alpha-Al2O3 (space group R-3c), C on Al's site next to interstitial H, charge +1, spin 1/2, about C1 symmetry / DD-PBE0 on HSE06 geometries (remark: this charge is never the stable one) / total spin population on the Al atoms: 0.04 electrons / total spin population on the C atoms: 0.68 electrons / total spin population on the H atoms: 0.01 electrons / total spin population on the O atoms: 0.27 electrons
beta-trisilicon tetranitride, vacancy-aluminum pair (VN–AlSi), charge +1, spin 1/2, on the N site with 3 Si at a mean 1.73 Å, about Cs symmetry / r2SCAN on HSE06 geometries (remark: this charge is never the stable one) / total spin population on the Al atoms: 0.08 electrons / total spin population on the N atoms: 0.36 electrons / total spin population on the Si atoms: 0.56 electrons
aluminium nitride (AlN), nitrogen–aluminum divacancy (VN–VAl), charge +3, spin 3/2, about Cs symmetry / HSE06 (remark: a state with opposed spins is lower; the ground state is unsure) / total spin population on the Al atoms: 0.04 electrons / total spin population on the N atoms: 2.96 electrons
rutile titanium(IV) oxide, vacancy-aluminum pair (VO–AlTi), charge +2, spin 1/2, about C1 symmetry / HSE06 / total spin population on the Al atoms: -0.01 electrons / total spin population on the O atoms: 1.04 electrons / total spin population on the Ti atoms: -0.04 electrons
sinoite (disilicon dinitride oxide), vacancy-aluminum pair (VO–AlSi), charge 0, spin 1/2, about C1 symmetry / DD-PBE0 on HSE06 geometries (remark: this charge is never the stable one) / total spin population on the Al atoms: 0.20 electrons / total spin population on the N atoms: 0.30 electrons / total spin population on the O atoms: 0.02 electrons / total spin population on the Si atoms: 0.47 electrons
β-gallium sesquioxide, oxygen-aluminum pair (Oᵢ–Al_Ga), charge -1, spin 1/2, on the Ga site with 6 O at a mean 2.00 Å, about C1 symmetry / PBEsol on HSE06 geometries (remark: this charge is never the stable one) / total spin population on the Al atoms: 0.00 electrons / total spin population on the Ga atoms: -0.02 electrons / total spin population on the O atoms: 1.02 electrons
elemental silicon (Si), sulfur-aluminum pair (SSi–AlSi), charge 0, spin 1/2, about Cs symmetry / HSE06 / total spin population on the Al atoms: 0.01 electrons / total spin population on the S atoms: 0.06 electrons / total spin population on the Si atoms: 0.92 electrons
wurtzite GaN (space group P63mc), Al on Ga's site next to interstitial N, charge 0, spin 1/2, about C1 symmetry / r2SCAN on HSE06 geometries / total spin population on the Al atoms: 0.01 electrons / total spin population on the Ga atoms: 0.06 electrons / total spin population on the N atoms: 0.93 electrons